orthorhombic RhPd₂Sn₂ (No. 36) was studied in DFT-r2SCAN, where its width of the energy range where the principal components of Re ε differ in sign equals 0.00 eV and its mean imaginary part of the interband dielectric function from 800 to 2500 nm equals 33.
Within DFT-HSE06, triclinic C₁₂H₁₄N₂O₂S₂ (No. 2) is found to have a computed direct gap E_g^dir of 3.71 eV and a computed band-gap energy (incl. SOC) of 3.70 eV.